Simulation summary

With PBEsol on HSE06 geometries, we obtain for interstitial H (charge -1; 0.1 Å into the Si from the interface; nearest its centre are H at 0.0 Å, Si at 1.5 Å and O at 2.3 Å) in a stack of SiO2 on Si(110) (remark: atoms' shifts narrowly missed their lab check; one small model of the interface) a defect-induced initial-state Si 2p binding-energy shift for one atom 3.1 Å from the defect center (higher-valued of 2 site types at that distance) of -0.26 eV, an initial-state shift in the 1s binding energy of one oxygen atom caused by the defect centered 3.3 Å away of -0.24 eV, an initial-state Si 2p core-level shift (CLS) in binding energy due to the defect for a single atom at 3.4 Å from its centre (lower in value of 2 inequivalent sites there) of -0.62 eV, a defect-induced initial-state Si 2p binding-energy shift for one atom 3.4 Å from the defect center (higher-valued of 2 site types at that distance) of -0.23 eV, an initial-state O 1s core-level shift (CLS) in binding energy due to the defect for a single atom at 3.4 Å from its centre (lower in value of 2 inequivalent sites there) of -0.34 eV and a defect-induced initial-state O 1s binding-energy shift for one atom 3.4 Å from the defect center (higher-valued of 2 site types at that distance) of -0.25 eV.